First-principles data

## hexagonal RbZnF3 in P63/mmc
r2SCAN + SOC results
VB spin splitting: 0.00 meV
valence-band spin-splitting coefficient α: 0.00 eV Å
SOC-induced conduction-band spin splitting: 0.00 meV
spin-splitting coefficient α for conduction electrons: 0.00 eV Å

## C23H15BrO in P21
r2SCAN + SOC results
VB spin splitting: 0.00 meV
SOC-induced conduction-band spin splitting: 1 meV

## Bi4(P2S6)3 in P21/c
r2SCAN + SOC results
VB spin splitting: 0.00 meV
valence-band spin-splitting coefficient α: 0.00 eV Å
SOC-induced conduction-band spin splitting: 0.00 meV
spin-splitting coefficient α for conduction electrons: 0.00 eV Å

## Ac₃O₄I in P4/mmm, tetragonal
r2SCAN + SOC results
VB spin splitting: 0.00 meV
valence-band spin-splitting coefficient α: 0.00 eV Å
SOC-induced conduction-band spin splitting: 0.00 meV
spin-splitting coefficient α for conduction electrons: 0.00 eV Å

## KCaCl₃ in Cmcm, orthorhombic
r2SCAN + SOC results
VB spin splitting: 0.00 meV
valence-band spin-splitting coefficient α: 0.00 eV Å
SOC-induced conduction-band spin splitting: 0.00 meV
spin-splitting coefficient α for conduction electrons: 0.00 eV Å

## BaCaF₄ in P4/mmm, tetragonal
r2SCAN + SOC results
VB spin splitting: 0.00 meV
valence-band spin-splitting coefficient α: 0.00 eV Å
SOC-induced conduction-band spin splitting: 0.00 meV
spin-splitting coefficient α for conduction electrons: 0.00 eV Å

## C₉H₁₅BN₈ in P-1, triclinic
r2SCAN + SOC results
VB spin splitting: 0.00 meV
valence-band spin-splitting coefficient α: 0.00 eV Å
SOC-induced conduction-band spin splitting: 0.00 meV
spin-splitting coefficient α for conduction electrons: 0.00 eV Å

## Na₂(OH)F in P2₁/m, monoclinic
r2SCAN + SOC results
VB spin splitting: 0.00 meV
valence-band spin-splitting coefficient α: 0.00 eV Å
SOC-induced conduction-band spin splitting: 0.00 meV
spin-splitting coefficient α for conduction electrons: 0.00 eV Å